a-HfO2 slab with 6.7 surface OH per nm², HfCl4 adsorbed on a full inhibitor layer of 1-hexyne (bound by BuCCH + OH* → C6H9* + H2O; 5.0 per nm²), less one molecule per cell,, 1.19 nm² surface unit cell by rev-vdW-DF2//r2SCAN+rVV10 (remark: not checked against measurements; it binds more strongly between the inhibitors; one patch of a glass that a learned potential made) => molecular adsorption energy (negative if bound) -0.51 eV
TiN(100) (clean surface), SiH3(NSi2H6) adsorbed on a full inhibitor layer of butanethiol (bound by BuSH → C4H9S* + ½ H2; 5.6 per nm²), less one molecule per cell,, 1.78 nm² surface unit cell by r2SCAN+rVV10 (remark: not checked against measurements; its electronic state is in doubt; the reference layer relaxed to a lower form) => molecular adsorption energy (negative if bound) -0.38 eV
bare Ru(0001) surface, reaction Ru(tmm)(CO)3 → Ru(tmm)(CO)2* + CO* (Ru(tmm)(CO)3 = tricarbonyl(trimethylenemethane)ruthenium) at a full inhibitor layer of butyltrihydroxysilane (bound by Si(nBu)(OH)3 → SiC4H11O3* + ½ H2; 5.1 per nm²), less one molecule per cell,, 1.57 nm² periodic slab, gas held at 10 Pa by transition-state theory on r2SCAN+rVV10 (remark: not checked against measurements; from a constrained structure, not a true saddle; the reference layer relaxed to a lower form; the top may be a constrained point on the way into the layer; with estimated vibrations) => lg(A/s⁻¹) for the forward reaction of the adsorbed reactant, T = 250 °C 12.1, log10(k/s⁻¹) from the adsorbed state at 250 °C 4.3
a-SiO2 slab with 4.1 surface OH per nm², reaction O-H* + Ru(EtCp)2 → O-Ru(EtCp)* + EtCpH (Ru(EtCp)2 = bis(ethylcyclopentadienyl)ruthenium) at a full inhibitor layer of 2,2,6,6-tetramethyl-3,5-heptanedione (enol) (bound by Hthd + OH* → C11H19O2* + H2O; 1.4 per nm²), 1.45 nm² periodic slab, gas held at 10 Pa by transition-state theory on r2SCAN+rVV10 (remark: not checked against measurements; one patch of a glass that a learned potential made; the reference layer relaxed to a lower form; the slab has a lower form; with estimated vibrations) => log10 of the frequency factor for desorption of the gaseous product in s⁻¹ at 250 °C 20.5
bare W(110), reaction MoO2Br2 → MoO2Br* + Br* at a full inhibitor layer of bis(dimethylamino)dimethylsilane (bound by SiMe2(NMe2)2 → SiC4H12N* + C2H6N*; 1.3 per nm²), less one molecule per cell,, 1.48 nm² cell by rev-vdW-DF2//r2SCAN+rVV10 (remark: not checked against measurements; other bonds change too) => reaction energy with the products still adsorbed, referenced to the separated reactants -4.71 eV
bare Cu(110), tetrakis(dimethylamido)hafnium adsorbed on a full inhibitor layer of aniline (bound by aniline → C6H6N* + ½ H2; 3.7 per nm²), 1.08 nm² cell by rev-vdW-DF2//r2SCAN+rVV10 (remark: not checked against measurements) => molecular adsorption energy (negative if bound) -0.66 eV